| Formula | Symmetry | Case | Functional | Remark | Maximum zone-center phonon frequency (no LO-TO splitting) [cm-1] |
|---|---|---|---|---|---|
| HfO5W | I4mm | - | PET-MAD-S 1.6 (machine-learned potential) | without LO-TO splitting | 1035 |
| AlInP2 | P3m1 | -1% biaxial strain in the (11-20) plane | DFT-PBEsol | without LO-TO splitting | 419 |
| As3In4P | P-43m | +1.6% uniaxial strain along [111] | DFT-PBEsol | without LO-TO splitting | 291 |
| Al2N3Sc | P3m1 | +1% biaxial strain in the (0001) plane | DFT-PBEsol | without LO-TO splitting | 755 |